the TaCl4⁻ + F dissociation channel of electron attachment to an isolated TaFCl4 molecule was studied in CCSD(T)//ωB97X-D3(BJ) (remark: not checked against measurements; a ground state's spin is unsure), where its thermochemical threshold at 0 K equals 3.54 eV.
Within ωB97M-V//ωB97X-D3(BJ), the gas-phase dissociative ionization e⁻ + TaCl4(Me-amd) → TaCl4 + Me-amd⁺ (rearranged) + 2 e⁻ (Me-amd: N,N'-dimethylacetamidinato) (remark: not checked against measurements) is found to have a thermochemical threshold at 0 K of 12.18 eV.
Within CCSD(T)//ωB97X-D3(BJ), the gas-phase dissociative ionization e⁻ + YH(NMe2)2 → YH(NMe2)⁺ + NMe2 + 2 e⁻ (remark: not checked against measurements) is found to have a thermochemical threshold at 0 K of 9.39 eV.
Within PBE0-D3(BJ)//ωB97X-D3(BJ), the gas-phase dissociative electron attachment e⁻ + MgCp(CF3) → MgCp + CF3⁻ (remark: not checked against measurements) is found to have a thermochemical threshold at 0 K of 1.25 eV.
the gas-phase dissociative ionization e⁻ + Co(NH2)(iPr-amd) → Co(NH2) + iPr-amd⁺ (rearranged) + 2 e⁻ (iPr-amd: N,N'-diisopropylacetamidinato) was studied in ωB97M-V//ωB97X-D3(BJ) (remark: not checked against measurements; spin-contaminated), where its thermochemical threshold at 0 K equals 9.44 eV.
the gas-phase dissociative ionization e⁻ + SnCl2(PMe3) → SnCl2⁺ + PMe3 + 2 e⁻ was studied in CCSD(T)//ωB97X-D3(BJ) (remark: not checked against measurements), where its thermochemical threshold at 0 K equals 11.08 eV.
Within PBE0-D3(BJ)//ωB97X-D3(BJ), the gas-phase dissociative ionization e⁻ + Pt(CO)3(PMe3) → Pt(CO)3 + PMe3⁺ + 2 e⁻ (remark: not checked against measurements) is found to have a thermochemical threshold at 0 K of 8.92 eV.
the gas-phase dissociative ionization e⁻ + Hf(NH2)(NMe2)2 → Hf(NH2)(NMe2) + NMe2⁺ (rearranged) + 2 e⁻ was studied in ωB97M-V//ωB97X-D3(BJ) (remark: not checked against measurements), where its thermochemical threshold at 0 K equals 9.44 eV.
the gas-phase dissociative ionization e⁻ + YCl2(OSiMe3) → YCl2⁺ + OSiMe3 + 2 e⁻ was studied in B2GP-PLYP-D3(BJ)//ωB97X-D3(BJ) (remark: not checked against measurements), where its thermochemical threshold at 0 K equals 12.49 eV.
the gas-phase dissociative ionization e⁻ + Te(NH2)(NEt2) → Te(NEt2)⁺ + NH2 + 2 e⁻ was studied in CCSD(T)//ωB97X-D3(BJ) (remark: not checked against measurements; a ground state's spin is unsure), where its thermochemical threshold at 0 K equals 9.40 eV.
Within CCSD(T)//ωB97X-D3(BJ), the gas-phase ion-pair formation e⁻ + SiPhF2 → SiPhF⁺ + F⁻ + e⁻ (remark: not checked against measurements) is found to have a thermochemical threshold at 0 K of 10.13 eV.
Within B2GP-PLYP-D3(BJ)//ωB97X-D3(BJ), the gas-phase ion-pair formation e⁻ + SbH2(OtBu) → SbH(OtBu)⁺ + H⁻ + e⁻ (remark: not checked against measurements) is found to have a thermochemical threshold at 0 K of 9.43 eV.
the gas-phase dissociative electron attachment e⁻ + Sc(OH)(OEt)2 → Sc(OH)(OEt) + OEt⁻ was studied in PBE0-D3(BJ)//ωB97X-D3(BJ) (remark: not checked against measurements), where its thermochemical threshold at 0 K equals 3.19 eV.
the gas-phase ion-pair formation e⁻ + BH(tBu)2 → B(tBu)2⁺ + H⁻ + e⁻ was studied in ωB97M-V//ωB97X-D3(BJ) (remark: not checked against measurements), where its thermochemical threshold at 0 K equals 9.05 eV.
the gas-phase dipolar dissociation e⁻ + Cr(C6H6) → C6H6⁺ + Cr⁻ + e⁻ was studied in B2GP-PLYP-D3(BJ)//ωB97X-D3(BJ) (remark: not checked against measurements), where its thermochemical threshold at 0 K equals 8.93 eV.
Within ωB97M-V//ωB97X-D3(BJ), the gas-phase dissociative ionization e⁻ + Zr(OMe)4(OMe2) → Zr(OMe)3(OMe2)⁺ + OCH3 + 2 e⁻ (remark: not checked against measurements) is found to have a thermochemical threshold at 0 K of 9.04 eV.